* LaZrNi₂Ge₂ (112̄0) surface (P3̄m1, trigonal), 4.2 Å thick: DFT-HSE06 calculated energy gap 0.0 eV
* Hf₃Se (Cmcm, orthorhombic), zirconium at the hafnium position (ZrHf) (15-fold site), 1 of 18 replaced: MACE-MPA-0 (machine-learned potential) ΔE_sub -0.2 eV
* Mg₂Sc₂Pt₃ (R3̄m, rhombohedral): DFT-r2SCAN D(E) averaged from about 0.2 eV below to about 0.2 eV above E_F 0.517 states/eV per atom
* Cs₂ThI₆ (0001) surface (P3̄m1, trigonal), 13.7 Å thick: r2SCAN+D4 E_vac − E_CBM 2.6 eV
* Ca₂Pd₃AgSb₄ (P4̄m2, tetragonal), neutral calcium vacancy (VCa), 30-atom supercell: DFT-HSE06 D(E) averaged from about 0.4 eV below to about 0.4 eV above E_F 0.376 states/eV per atom
* YC2 (C2/m), neutral C vacancy (next to 2 C), 24-atom cell: DFT-HSE06 D(E) averaged from about 0.4 eV below to about 0.4 eV above E_F 0.084 states/eV per atom
* Ag₄CuIn (110) surface (P4/mmm, tetragonal), 4.2 Å thick: DFT (LDA) (remark: doubtful) D(E) averaged from about 0.2 eV below to about 0.2 eV above E_F 0.422 states/eV per atom
* TaVSi (Pnma, orthorhombic), gallium at the silicon position (Ga_Si), 1 of 8 replaced: DFT-PBEsol D(E) averaged from about 0.4 eV below to about 0.4 eV above E_F 0.425 states/eV per atom
* KIrF₆ (potassium hexafluoroiridate(V)), (11-20) film, thickness ≈ 8 Å, indices referred to the ordered cell: DFT-r2SCAN VBM depth below vacuum 7.4 eV
* In₄Al₃As₇ (Imm2, orthorhombic), germanium at the arsenic position (GeAs) (next to 3 Al and 1 In), 1 of 14 replaced: SOGGA calculated widest band gap in the vicinity of the Fermi level 0.301 eV, calculated energy gap between occupied and unoccupied states 0.000 eV
* Ti₆N₂O (P3̄1m, trigonal): WC (remark: doubtful: it includes the strain energy of another functional's geometry) formation enthalpy -1.7 eV/atom
* Sn₃Ge₃Si₂C₄ (P1, triclinic): MACE-MPA-0 (machine-learned potential) (remark: doubtful: it relaxed to a cell whose proportions differ from the given one's by over 8%) polycrystalline transverse sound velocity 2.022 km/s, Debye characteristic temperature from elastic data 262.2 K
* Pd2Cu3Ga8 (Cmmm), Si substituting for Ga (next to 4 Cu, 4 Ga and 2 Pd), 1 in 16: r2SCAN+SOC D(E) averaged from about 0.4 eV below to about 0.4 eV above E_F 0.292 states/eV per atom
* InAl₃B₂P₆ (P3m1, trigonal), silicon at the aluminum position (SiAl) (site 1 of 3), 1 of 9 replaced: SCAN (remark: doubtful) cell spin magnetic moment 0.250 μ_B, maximum local spin moment 0.019 μ_B
* V₂CGe (112̄0) surface (R3m, rhombohedral), 5.9 Å thick: DFT-HSE06 (remark: doubtful: it includes the strain energy of another functional's geometry) surface energy γ 2.6 J m⁻²
* ZrTiSn2S8 (P2/m), Br substituting for S (next to 2 Sn and 1 Ti), 1 in 16: rVV10 D(E) averaged from about 0.4 eV below to about 0.4 eV above E_F 0.175 states/eV per atom
* Hg₂ZnO₃ (Cmc2₁, orthorhombic): DFT-PBEsol calculated energy gap 0.0 eV
* MgHg₂STeSe (P1, triclinic): DFT-HSE06 calculated energy gap 0.9 eV
* ZrTi2Se6, neutral Se vacancy (next to 1 Ti and 2 Zr) in a sheet, 27-atom cell: vdW-DF2 workfunction 5.3 eV
* Ruddlesden-Popper strontium orthostannate (I4/mmm, tetragonal): DFT-HSE06 V/N 15 Å³/atom
* Pd₂Ni₆N, (111) film, ~8 Å thick, indexed on the ordered crystal's axes, outermost Ni replaced by Cu: DFT-HSE06 magnetic moment 0.3 μB/atom
* AgGaPtO₄ (Imma, orthorhombic): DFT-PBEsol calculated widest band gap in the vicinity of the Fermi level 0.810 eV, calculated energy gap between occupied and unoccupied states 0.810 eV
* CaY5Se6 (C2/m), (010) surface, 6.0 Å film: BEEF-vdW workfunction 3.2 eV
* Nb2O5 (C2/m), Co substituting for Nb, 12.5% Co: DFT-HSE06 (remark: doubtful) calculated widest band gap in the vicinity of the Fermi level 1.751 eV; vs measured: undoped Nb2O5 (phase not stated): band gap 3.48 eV